According to r2SCAN meta-GGA, Sc3CuZn2N (space group Imma) has a volume of 15.1 Å³/atom.

According to r2SCAN meta-GGA, MnAl30GeO48 (space group P1, triclinic) has an energy above competing phases of 115 meV/atom.

At the r2SCAN meta-GGA level, Cu2NiSi (space group P4/nmm, tetragonal) shows a bulk modulus of 182 GPa.

At the r2SCAN meta-GGA level, Sc6HfNb5O24 (space group P-1, triclinic) shows a density of 5.08 g/cm³, an energy above competing phases of 45 meV/atom and a cohesive energy of 6.98 eV/atom.